formula	case	theory	remark	theoretical minority-channel P p gap-level centroid, E − E_VBM [eV]	theoretical lower band edge of the minority-spin P p defect band within the gap, above EV [eV]	theoretical top of the minority-spin-channel P p defect band in the gap, referenced to the VBM [eV]	occupancy of the minority-spin P p-like gap state [%]	fraction of the minority-spin P p in-gap state localized on P [%]
HfS2 (P-3m1) with P on 2.08% of the S sites (6.2×10²⁰ cm⁻³)	non-SOC calculation, bulk layered phase, ordered array of charge-neutral dopants, undoped lattice constants from r2SCAN+rVV10	TASK on r²SCAN+rVV10 geometries	not checked against measurements; the valence band edge is ill-defined	0.62	0.57	0.67	0.0	37